Simulation summary

At the DD-r²SCANH with spin-orbit coupling level, calcite-type InBO₃ shows an excess of the least direct gap over the band gap by DD-r2SCANH of 0.51 eV.

At the r²SCAN+rVV10 level, trigonal Al₂InSb₃ in P3m1 shows a volume of 30.9 Å³/atom.